Computed values

According to DFT-HSE06, rhombohedral Sr<sub>2</sub>BiI (space group R-3m) has a calculated band gap of 1.57 eV.
At the DD-RSH-CAM level, trigonal TiP<sub>2</sub>O<sub>6</sub>F<sub>2</sub> (space group P-3m1) (under biaxial strain of +1.5% in the (0001) plane) shows a calculated band gap of 6.52 eV.